Task: estimate the r2SCAN meta-GGA result for tetragonal La2TiRh4As3 [P-4m2].
Answer: occupation n_4d per Rh atom 8.3, Rh 4d-band center vs. E_F (occupied states) -2.98 eV, occupation n_4s per As atom 1.5, As 4s-band center vs. E_F (occupied states) -11.97 eV, occupation n_4p per As atom 3.5 and As 4p-band center vs. E_F (occupied states) -4.28 eV